Calculations on BIBO (BIBO) with r2SCAN+D3 yield a total width Δω of the hyperbolic spectral ranges of 608 1/cm and a lowest optical phonon frequency of 135 1/cm.